When Cr₆C₅ [C2/m] is calculated with r2SCAN meta-GGA, the ρ is 5.87 g cm⁻³, the energy above the convex hull of competing phases is 38 meV atom⁻¹, the atomisation energy per atom is 5.33 eV atom⁻¹ and the total density of states (TDOS) at EF is 0.47 per eV per atom.

When HfNiS₂ [P3m1] is calculated with r2SCAN meta-GGA, the ρ is 7.48 g cm⁻³, the energy above the convex hull of competing phases is 37 meV atom⁻¹ and the atomisation energy per atom is 5.55 eV atom⁻¹.